First-principles data

Cu4 Se4 Zr1 (I-42m) by r²SCAN (remark: signs depend on the cell's orientation) => ionic contribution to the electro-optic coefficient r63 -0.76 pm/V, ionic contribution to the electro-optic coefficient r41 -0.95 pm/V
silver(I) cyanide (R3m) by r2SCAN and r2SCAN+rVV10 (remark: signs depend on the cell's orientation) => ionic contribution to the electro-optic coefficient r22 -1.54 pm/V, ionic contribution to the electro-optic coefficient r51 1.27 pm/V, ionic contribution to the electro-optic coefficient r33 0.43 pm/V, ionic contribution to the electro-optic coefficient r13 0.14 pm/V
K2 O19 Si8 Zn2 (C2) by r²SCAN (remark: signs depend on the cell's orientation) => ionic contribution to the electro-optic coefficient r12 -0.79 pm/V, ionic contribution to the electro-optic coefficient r43 -0.18 pm/V, ionic contribution to the electro-optic coefficient r22 0.13 pm/V, ionic contribution to the electro-optic coefficient r32 -0.07 pm/V, ionic contribution to the electro-optic coefficient r61 -0.16 pm/V, ionic contribution to the electro-optic coefficient r52 -0.18 pm/V
In2 O6 Sn1 Zn1 (R3) by r²SCAN (remark: signs depend on the cell's orientation) => ionic contribution to the electro-optic coefficient r13 -1.83 pm/V, ionic contribution to the electro-optic coefficient r33 -2.00 pm/V, ionic contribution to the electro-optic coefficient r11 -0.21 pm/V, ionic contribution to the electro-optic coefficient r51 -0.21 pm/V, ionic contribution to the electro-optic coefficient r22 -0.08 pm/V, ionic contribution to the electro-optic coefficient r41 0.14 pm/V
Al1 In1 Se6 Zn3 (R3) by r2SCAN and r2SCAN+rVV10 (remark: signs depend on the cell's orientation) => ionic contribution to the electro-optic coefficient r33 -0.52 pm/V, ionic contribution to the electro-optic coefficient r13 0.36 pm/V, ionic contribution to the electro-optic coefficient r51 0.29 pm/V, ionic contribution to the electro-optic coefficient r22 -0.22 pm/V, ionic contribution to the electro-optic coefficient r41 0.18 pm/V, ionic contribution to the electro-optic coefficient r11 0.13 pm/V
Ag2 Cu1 P1 S4 (I-4) by r²SCAN (remark: signs depend on the cell's orientation) => ionic contribution to the electro-optic coefficient r63 -0.84 pm/V, ionic contribution to the electro-optic coefficient r13 -0.01 pm/V, ionic contribution to the electro-optic coefficient r41 -0.08 pm/V, ionic contribution to the electro-optic coefficient r51 0.63 pm/V
Al1 In1 Mg1 O4 (P4122) by r²SCAN (remark: signs depend on the cell's orientation) => ionic contribution to the electro-optic coefficient r41 0.02 pm/V
LiAlSi2O6·H2O (P1) by r²SCAN (remark: signs depend on the cell's orientation) => ionic contribution to the electro-optic coefficient r11 0.43 pm/V, ionic contribution to the electro-optic coefficient r53 -0.38 pm/V, ionic contribution to the electro-optic coefficient r31 -0.29 pm/V, ionic contribution to the electro-optic coefficient r63 0.33 pm/V, ionic contribution to the electro-optic coefficient r23 0.17 pm/V, ionic contribution to the electro-optic coefficient r41 0.24 pm/V